Crystal, Symmetry, Method, Mixing energy relative to Si and Ge in the Ia-3 structure [meV atom⁻¹]
SiGe7, R3, PET-OMAD-S (machine-learned potential), 6.791